Computed values

| Formula | Functional | Result |
|---|---|---|
| Rb2SiF6:Mn⁴⁺ | Our DFT code and PySCF (periodic CASCI) | energy of the ²E state 1.821 eV; E_Stokes(⁴T_2) 0.430 eV; optical emission energy 1.821 eV |
| Rb2LiGaF6 doped with trivalent chromium at an applied pressure of 1 GPa | embedded-cluster CASCI(3,5) on r2SCAN orbitals | energy of the ²E state 1.959 eV; vertical ⁴A_2 → ⁴T_2 transition energy 1.722 eV; optical emission energy 1.366 eV |
| K2NaAlF6 doped with trivalent chromium at an applied pressure of 4 GPa | Our DFT code and PySCF (cRPA) | energy of the ²E state 1.549 eV; E_Stokes(⁴T_2) 0.255 eV; optical emission energy 1.549 eV |
| Rb2NaGaF6:Cr³⁺ at 5 GPa | VASP and PySCF (embedded CASSCF) | energy of the ²E state 2.442 eV; vertical ⁴A_2 → ⁴T_2 transition energy 1.871 eV; E_Stokes(⁴T_2) 0.295 eV; optical emission energy 1.577 eV |
| Rb2NaAlF6:Cr³⁺ | embedded-cluster CASCI(3,5) on r2SCAN orbitals | energy of the ²E state 1.969 eV; vertical ⁴A_2 → ⁴T_2 transition energy 1.752 eV; optical emission energy 1.419 eV |
| Mo³⁺-doped Cs2KInBr6 | embedded-cluster CASCI(3,5) on r2SCAN orbitals | energy of the ²E state 1.237 eV; vertical ⁴A_2 → ⁴T_2 transition energy 2.354 eV; E_Stokes(⁴T_2) 0.510 eV; optical emission energy 1.237 eV |
| Cs2NaInBr6:Mo³⁺ | embedded-cluster CASCI(3,5) on r2SCAN orbitals | energy of the ²E state 1.226 eV; vertical ⁴A_2 → ⁴T_2 transition energy 2.331 eV; E_Stokes(⁴T_2) 0.513 eV; optical emission energy 1.226 eV |
| Mn⁴⁺-doped K2SiF6 at 6.5 GPa | embedded-cluster CASCI(3,5) on r2SCAN orbitals | energy of the ²E state 1.794 eV; E_Stokes(⁴T_2) 0.367 eV; optical emission energy 1.794 eV |